According to transition-state theory on optB88-vdW//r2SCAN+rVV10, the reaction AcOH* → AcOH at a full inhibitor layer of acetic acid (bound by AcOH + OH* → C2H3O2* + H2O; 3.9 per nm²) on amorphous Ta$_2$O$_5$ surface bearing 4.7 OH groups per nm² (1.27 nm² supercell) (remark: r2SCAN+rVV10 missed its lab check on layers' densities and losses; an unconfirmed saddle; one patch of a glass that a learned potential made; the saddle may be that of another motion; the slab has a lower form; with estimated vibrations) has a Arrhenius activation energy of the forward reaction (250 °C) of 0.96 eV, a log10 of the rate constant of the forward reaction in s⁻¹ (250 °C) of 4.3 and a log10 of the reverse rate constant in s⁻¹ (250 °C) of 5.8.